{"compound": "C2N2Te", "space_group": "Cmce, No. 64", "system": "at 4.5 gigapascals", "method": "PBE0-1/3", "calculated Eg (direct) [eV]": 5.230}